Computed values

NiSn2F6 [Pa-3], ion: F, by: vacancy, directions: 3
functional: r2SCAN+U (on a learned potential's structures, which DFT didn't relax again where its forces were small, with any size correction from that potential's own relaxations)
activation barrier for fluorine vacancy migration in three dimensions: 0.48 eV